First-principles data

rev-vdW-DF2//r2SCAN+rVV10 run on bare Pd(111), etch step Cl2(g) → 2 Cl (each on 3 Pd) (Cl2 breaking its Cl-Cl bond), 1.05 nm² cell (remark: not checked against measurements; its electronic state is in doubt) finished: reaction energy relative to the separated reactants = -3.45 eV
optB88-vdW//r2SCAN+rVV10 run on clean TiN(100), reaction [C2H5O]* + Ru(dmbd)(CO)3 → [C2H5O]Ru(dmbd)(CO)2* + CO (Ru(dmbd)(CO)3 = tricarbonyl(2,3-dimethylbutadiene)ruthenium) at a full inhibitor layer of ethanol (bound by EtOH → C2H5O* + ½ H2; 6.7 per nm²), less one molecule per cell,, 1.78 nm² supercell (remark: not checked against measurements) finished: E(separated products) − E(separated reactants) = 1.38 eV
RPBE//rev-vdW-DF2 run on the reaction CH2C(C)CCHCHC(C)CCHO* → CCHCHC(C)CCHO* + CH2CC* on Ru(0001) (remark: not checked against measurements) finished: reaction energy with each species adsorbed separately = -0.37 eV
rev-vdW-DF2 run on SiF3CH3* → CH3* + SiF3* step on ruthenium/silicon-terminated CsCl-type RuSi(110) (remark: not checked against measurements) finished: reaction energy with each species adsorbed separately = -0.08 eV
rev-vdW-DF2 run on elementary step CH3NH* + * → CH3N* + H* on Mo(321) (remark: not checked against measurements) finished: reaction energy with each species adsorbed separately = -0.50 eV
r2SCAN+rVV10//rev-vdW-DF2 run on elementary step C2H2* + * → CHC* + H* on Cu(111) (remark: not checked against measurements) finished: reaction energy with each species adsorbed separately = 0.53 eV
RPBE//r2SCAN+rVV10 run on otherwise H-covered Si(001)-2×1, reaction SiHCl(g) → SiHCl* (addition to dangling bonds; the Si atom bridges the two sites) at the two atoms of one dimer (bare Ge and bare Ge), 2.36 nm² cell (remark: not checked against measurements; other bonds change too) finished: reaction energy from separated reactants to product = -1.08 eV
rev-vdW-DF2//r2SCAN+rVV10 run on amorphous Ta2O5 (4.7 OH/nm²) after dissociative adsorption of MoCl5 to MoCl4* and Cl* (one surface O transferred to Mo in the relaxed product), reaction MoOCl4* + H2 → MoHCl4(OH)*, 1.27 nm² supercell (remark: not checked against measurements; one patch of a glass that a learned potential made; the precursor's own reaction is doubtful; the reference surface relaxed to a lower form; the slab has a lower form) finished: E(adsorbed products) − E(separated reactants) = 0.89 eV
optB88-vdW//rev-vdW-DF2 run on the reaction NHN* → N2* + H* on Ir(211) (remark: not checked against measurements) finished: reaction energy with each species adsorbed separately = -0.96 eV
r2SCAN+rVV10//rev-vdW-DF2 run on dissociation of adsorbed OSiO into adsorbed SiO and O on the Ni/Si-terminated NiSi(111) surface (remark: not checked against measurements) finished: reaction energy with each species adsorbed separately = -0.51 eV
rev-vdW-DF2 run on reaction AlH2(acac)* → AlH2* + acac* on Al-terminated RuAl(100), acac: acetylacetonate (remark: this method puts whole depositions too far uphill) finished: reaction energy with each species adsorbed separately = 1.06 eV
r2SCAN+rVV10//rev-vdW-DF2 run on step in which adsorbed CH3CH(CH3)NCHCNC(CH2)CH2 and adsorbed O react to give adsorbed CH3CH(CH2)NCHCNC(CH2)CH2 and adsorbed OH on Ni(111) (remark: not checked against measurements; its magnetic state may differ from rev-vdW-DF2's) finished: reaction energy with each species adsorbed separately = 0.05 eV